DFT results

With DFT (r2SCAN), we obtain for Pd3In [P63/mmc] an excess of the states just below the Fermi level over those just above of 60 % and a density of states on the side that has fewer of 0.30 per eV per atom.
With DFT (r2SCAN), we obtain for Pa2W3Si4 [P2_1/c] an excess of the states just below the Fermi level over those just above of 0.00 % and a density of states on the side that has fewer of 0.80 per eV per atom.